Simulation summary

## ordered GeSe0.25S0.75 [P-1], point defect Ru_i, alloy with an ordered atomic arrangement
r2SCAN+rVV10 results
remark: the spin is unsure; a lower state may be missing
N_unpaired (q = +2): 0.0
N_unpaired (q = +1): 1
N_unpaired (q = 0): 0.0
N_unpaired (q = -1): 1
N_unpaired (q = -2): 0.0
μ_Ru in the PAW sphere at defect charge state q = +1: 0.29 Bohr magnetons

## Ta-site Ge in amorphous Ru37Ta37N26, average over sites
PBEsol on r2SCAN geometries results
remark: not checked against measurements; a learned potential made the glass; only 2 sites gave a value
ΔE_sub, reference: bulk Ge, bulk Ta: 2.06 eV

## 2H-WSe2:F (P63/mmc, [F] = 3.2×10²⁰ cm⁻³, 1% of Se sites), no SOC, bulk layered, periodic neutral dopants at the undoped r2SCAN+rVV10 lattice constants, m site
TASK on r2SCAN+rVV10 geometries results
remark: not checked against measurements; another form is close in energy, and other methods may prefer it
projection of the CBM state onto F: 0.5 %
energy of the minority-spin conduction band edge relative to the majority-spin edge: -0.002 eV

## m-Hf0.5Zr0.5O2 (001) slab in vacuum (P21/c, 6 cation layers), Hf and Zr planes in alternation, 2×1 cell, bare slab, 2 Dy substituted for Hf and 1 O vacancy per 53 Å² cell, dopants at mid-thickness
one-shot HSE06 on r2SCAN+rVV10 orbitals and geometries results
remark: not checked against measurements
solution energy per Dy, taking up bixbyite Dy2O3 and giving off monoclinic HfO2: 0.605 eV per Dy

## bare Au(111) surface, ordered monolayer of the carboxylic acid C7HF5O2 (R-COOH → RCOO* + ½ H2, R = pentafluorophenyl), grafting density 3.92 molecules/nm², 2 per simulation cell
rev-vdW-DF2 results
remark: this kind of calculation missed its lab check; without the herringbone reconstruction
adlayer thickness from the outermost atom of the uncoated surface to that of the adsorbates, disregarding hydrogen: 8.2 Å

## bixbyite scandium oxide, V_Sc-N_O associate, charge-state-specific ground-state geometry
DD-r2SCAN results
remark: not checked against measurements
minimum principal component of the elastic dipole tensor, charge state +4, Fermi level at the valence band maximum (positive for expansion): 6.5 eV
intermediate principal value of the elastic dipole tensor (positive = expansive) for charge state +4, Fermi level at the VBM: 12.5 eV
highest principal component of the elastic dipole tensor, P_max (charge state +4, Fermi level at the valence band maximum, positive for expansion of the host): 19.3 eV

## amorphous In-Ga-Zn oxide (In:Ga:Zn = 1:4:1), O atom (bonded to 1 In and 2 Ga; to 3 Ga without the defect; 2.86 Å from the defect) at an O vacancy (charge +2; the missing O was bonded to 1 In and 2 Ga; nearest metals In at 1.8 Å, Ga at 2.2 Å, Ga at 2.5 Å, In at 3.2 Å and Ga at 3.5 Å)
LAK on r2SCAN geometries results
remark: such values missed their lab check; a learned potential made the glass; includes a lasting rearrangement of the glass
¹⁷O QCC (C_Q): 5.82 MHz

## Zn_Al near the a-Al2O3/a-InGaZn4O7 interface, 4-coordinated site (all O) in amorphous Al2O3, 0.1 Å away from interface 2
TASK results
remark: one site in one model; one charge is only metastable; the glass itself may hold the carrier; the same calculation in HSE06 missed its lab check
(0/-1) charge transition level above the VBM of amorphous InGaZn4O7: -0.05 eV